Calculated properties

(101)-oriented alpha-cristobalite SiO2 with 4.9 Q3 Si-OH surface sites per nm², band of the bend of OH bonded to Si (mixed with the Si-O stretch of OH bonded to Si; motion of the slab's own bonds; the 3rd highest in wavenumber of 3 such; one mode per cell) at the reacting site before the step Mg-O-H* + HfCl4 → Mg-O-HfCl3* + HCl (earlier: MgCp2 binds at O-H and loses Cp as CpH, then H2O replaces the grafted group's Cp with OH, releasing CpH), 1.6 nm² cell by r2SCAN+rVV10 (remark: not checked against measurements; other bonds also changed, which the equation doesn't show) -> infrared intensity (per cell, field normal to the surface) 0.0 km/mol
clean Ir(111), band of the antisymmetric N-C stretch of CH3 bonded to N (mixed with the rock of CH3 bonded to N; the lower in wavenumber of 2 such; one mode per cell) at the reacting site after the step SiMe3* → SiMe2* + Me* (earlier: SiMe3(NMe2) dissociates at its bond to NMe2), 1.0 nm² cell by rev-vdW-DF2 (remark: not checked against measurements; the product may have lower forms) -> infrared intensity (per cell, field normal to the surface) 0.0 km/mol
clean Ru(0001), band of the umbrella of CH3 bonded to Ru and Si (2 modes per cell) at the reacting site before the step Cl* + SiMe3* → SiMe3Cl (earlier: SiMe3Cl dissociates at its bond to Cl), 1.0 nm² cell by r2SCAN+rVV10 (remark: not checked against measurements) -> infrared intensity (per cell, field normal to the surface) 2.2 km/mol
InGaZnO4 (amorphous, surface OH: 6.9 nm⁻²), band of the bend of OH bonded to Ga and Mo (mixed with the Mo-Cl stretch of Cl bonded to Mo; the lower in wavenumber of 2 such; one mode per cell) at the reacting site after the step O-H* + MoO2Cl2 → O-MoO2Cl* + HCl, 1.2 nm² cell by DFT (PBEsol) (remark: not checked against measurements; one small patch, and a learned potential made the glass; the product may have lower forms; less sure, as it couples to atoms that were held) -> infrared intensity (per cell, field normal to the surface) 2.9 km/mol
clean Mo(110), band of the antisymmetric Mo-O stretch of O bonded to three Mo (the lower in wavenumber of 2 such; one mode per cell) at the reacting site after the step OH* → O* + H* (earlier: OH is adsorbed alone), 1.1 nm² cell by r2SCAN+rVV10 (remark: not checked against measurements; the product may have lower forms) -> infrared intensity (per cell, field normal to the surface) 0.0 km/mol
β-Si3N4(0001) surface terminated with 6.0 NH2 and 6.0 NH per nm², band of the Mo-N stretch of N bonded to Mo and Si (mixed with the twist of NH2 bonded to two Si; Si-N stretch of N bonded to Mo and Si; one mode per cell) at the reacting site after the step N-H* + MoCl5 → N-MoCl4* + HCl, 1.5 nm² cell by DFT (PBEsol) (remark: not checked against measurements; other bonds also changed, which the equation doesn't show; the product may have lower forms) -> infrared intensity (per cell, field normal to the surface) 140 km/mol
(110)-oriented silicon with hydrogen surface termination outside the reaction site, band of the rock of GeH3 bonded to Si (mixed with the motion of the slab's own bonds; 4 modes per cell) at the reacting site after the step Ge2H6(g) → GeH3* + GeH3* (at two top atoms that face each other across a trough (bare Si and bare Si)), 1.3 nm² cell by DFT (PBEsol) (remark: not checked against measurements; the product may have lower forms; less sure, as it couples to atoms that were held) -> infrared intensity (per cell, field normal to the surface) 1.3 km/mol
p(2×2) asymmetric-dimer phase of bare Ge(100), band of the Ge-O stretch of O bonded to Ge and Mo (one mode per cell) at the reacting site after the step MoO2Cl2 → MoO2Cl* + Cl*, 1.3 nm² cell by DFT (PBEsol) (remark: not checked against measurements; the product may have lower forms; rough, from few k-points) -> infrared intensity (per cell, summed over both in-plane directions) 310 km/mol